DFT results

Calculations on a surface Hf atom (bonded to 6 O, and to N of the adsorbate; 1.5 Å below the adsorbate-free surface's top heavy atom) beside the adsorbed product of the step O-H* + O-Zr(C5H5)(NMe2)2* → (O)2Zr(C5H5)(NMe2)* + HNMe2 (earlier: ZrCp(NMe2)3 binds at O-H and loses NMe2 as HNMe2) on hydroxylated monoclinic HfO2 (-111) facet with 2.3 terminal OH and 2.3 μ-OH groups per nm² (adsorbed at an areal density of 0.76/nm²) with r²SCAN ΔSCF on r²SCAN+rVV10 geometries (remark: its lab check passed, but had no case like this; the product may have lower forms; less sure for a transition metal in a compound) yield a core-level Hf 4f7/2 binding-energy shift (relative to the substrate's own line) of -0.11 eV, an initial-state part of the Hf 4f7/2 shift (relative to the substrate's own line) of -0.10 eV and a final-state (screening) part of the Hf 4f7/2 shift (relative to the substrate's own line) of -0.01 eV.

Calculations on an O atom (bonded to 3 In and 1 Zn; 3.81 Å from the defect) at interstitial H (charge -1; as a hydroxyl; nearest metals Zn at 2.3 Å, In at 2.5 Å, Zn at 2.5 Å, In at 2.7 Å and In at 3.0 Å) in amorphous InGaZnO_x (In/Ga/Zn molar ratio 3/1/1) with r2SCAN meta-GGA (remark: such values missed their lab check; a learned potential made the glass; metals trap two of the electrons, and in HSE06 such forms are almost never as stable as charge +1) yield a quadrupole coupling C_Q of ¹⁷O of 1.69 MHz and a field-gradient asymmetry η of 0.82.

With DFT-LDA, we obtain for layered hexagonal (held flat) AlN with Zn on 16.7% of the cation sites and Zr on 16.7% of the cation sites (clamped to the wurtzite phase's (0001) plane at +3% biaxial strain, one quasi-random Al32Zn8Zr8N48 cell) (remark: not checked against measurements) an energy relative to the wurtzite film of 120.0 meV per formula unit.

Calculations on amorphous Ni55W45 with one Ni atom replaced by In (average over sites) with r2SCAN meta-GGA (remark: not checked against measurements; a learned potential made the glass) yield a substitution energy (against bulk In and bulk Ni) of 1.25 eV.

Calculations on an F atom (in ClFH; bonded to Cl) of reacted ClF3 (split into ClF (on H) and 2 × F (on Ge)) on H–Ge(100)(2×1) with one Ge–H bond per dimer atom (adsorbed at an areal density of 0.78/nm²) with r²SCAN ΔSCF on r²SCAN+rVV10 geometries (remark: not checked against measurements; other products may be lower) yield an initial-state part of the F 1s shift (relative to F bonded to Cl in gaseous ClF3, a mean over 3 such atoms) of -3.05 eV.

Calculations on a Ga atom (bonded to 4 O; 2.39 Å from the defect) at an O vacancy holding two H (charge +2; as one H on metal and a hydroxyl; the missing O was bonded to 2 In, 1 Ga and 1 Zn; nearest metals Zn at 1.8 Å, Ga at 1.9 Å, In at 2.8 Å, In at 2.8 Å and In at 3.2 Å) in amorphous InGaZnO_x (In/Ga/Zn molar ratio 3/2/1) with r2SCAN meta-GGA (remark: not checked against measurements; a learned potential made the glass; without the cell's charged background, about 0.2 eV higher per unit of positive charge; with the core hole its sign may differ) yield an initial-state Ga 1s binding-energy shift (relative to its element's mean in the defect-free film) of 0.34 eV and an initial-state Ga 1s binding-energy shift (relative to the same atom without the defect) of 0.12 eV.

Calculations on an In atom (bonded to 6 O at 2.06 to 2.25 Å) in amorphous In2O3 (melt-quench model no. 6, without defects) with r²SCAN with semicore states (remark: such values missed their lab check, which had only other elements; a learned potential made the glass) yield a quadrupole coupling C_Q of ¹¹⁵In of -126 MHz.

With r²SCAN+rVV10, we obtain for XeF2/In0.5Ga0.5As(110), clean surface (molecular adsorption, coverage 0.69 nm⁻²) (remark: the alloy is an ordered stand-in; at best metastable, as a reacted form is lower in r2SCAN+rVV10) a deformation energy of the surface of 0.03 eV, a deformation energy of the adsorbate of 0.09 eV, an interaction energy of the deformed adsorbate and surface of -0.79 eV, a nonlocal dispersion term of the adsorption energy of -0.18 eV, a zero-point energy change on adsorption of 0.00 eV and a highest harmonic wavenumber of the adsorbate of 513 cm-1.